Calculated properties

Within r²SCAN+rVV10, a shorted capacitor of tetragonal (P4mm) PbTiO3 (001) between Pd(001) electrodes (17 cation planes thick, ending in PbO, fcc Pd strained to fit the film, abrupt single-domain model) (remark: not checked against measurements) is found to have a minimum principal strain of the electrode matched to the film (tensile positive) of -0.5 % and a maximum principal strain of the electrode matched to the film (tensile positive) of -0.5 %.
Within scalar-relativistic MP2, the isolated neutral Al–Ag diatomic system (lowest electronic state found, classical scattering by the repulsive part of the potential, by centre-of-mass energy) (remark: not checked against measurements) is found to have a momentum transfer cross-section σmt at a collision energy of 100 eV of 3.66 Å², a momentum transfer cross-section σmt at a collision energy of 300 eV of 2.25 Å², a momentum transfer cross-section σmt at a collision energy of 1000 eV of 1.12 Å² and a momentum transfer cross-section σmt at a collision energy of 3000 eV of 0.536 Å².
Ti(HN(CH3)2)Cp(NH) adsorbed on N/Ti-terminated TiN(100) was studied in rev-vdW-DF2, where its shortest Ti-N distance (adsorbate Ti, surface N) equals 2.05 Å, its shortest titanium-titanium bond from adsorbate to surface equals 2.84 Å, its shortest N-Ti distance (adsorbate N, surface Ti) equals 2.04 Å, its longest titanium-nitrogen bond length in the adsorbate equals 2.36 Å, its longest carbon-nitrogen bond length in the adsorbate equals 1.49 Å and its longest titanium-carbon bond length in the adsorbate equals 2.45 Å.
clean alpha-phase Al2O3(0001) substrate after MoF6 adsorption (coverage 0.73 per nm², reacted: split into MoF4 (on Al and O) and 2 × F (on Al), 2 Mo-F bonds opened) was studied in r²SCAN+rVV10 (remark: not checked against measurements; other products may be lower), where its energy of reactive adsorption from the gas phase, negative for exothermic adsorption equals -4.06 eV.
Within RPBE//r²SCAN+rVV10, the reaction O(surface) + Cl2(g) → 2 Cl(surface) + 1/2 O2(g) on originally bare NiO(100) in which 0.7 O per nm² were replaced by 2 Cl apiece (1.38 nm² cell) (remark: not checked against measurements) is found to have a cumulative average reaction energy up to this coverage, starting from zero of -0.37 eV.
Within rev-vdW-DF2//r²SCAN+rVV10, the reaction Ni* + Cl* + Htfac(g) → Ni(tfac)* + HCl(g) (tfac = trifluoroacetylacetonate) at a top Ni atom (originally bonded to 5 Cl) on (10-14) facet of NiCl2 (1.44 nm² cell) (remark: not checked against measurements) is found to have a ligand-uptake reaction energy of 0.34 eV.
an isolated pair of neutral Mg and In atoms (lowest electronic state found) was studied in scalar-relativistic r²SCAN, where its E(HOMO) at a distance of 0.2 Å equals -2.34 eV, its E(HOMO) at a distance of 0.25 Å equals -3.05 eV, its E(HOMO) at a distance of 0.3 Å equals -4.45 eV, its E(HOMO) at a distance of 0.35 Å equals -6.85 eV, its E(HOMO) at a distance of 0.4 Å equals -6.89 eV and its E(HOMO) at a distance of 0.45 Å equals -6.36 eV.
the isolated neutral As–Kr diatomic system (lowest electronic state found, relative to the separate atoms) was studied in scalar-relativistic PBE0 (remark: not checked against measurements), where its pair interaction energy at an interatomic distance of 3.5 Å equals 0.051 eV and its pair interaction energy at an interatomic distance of 3.75 Å equals 0.017 eV.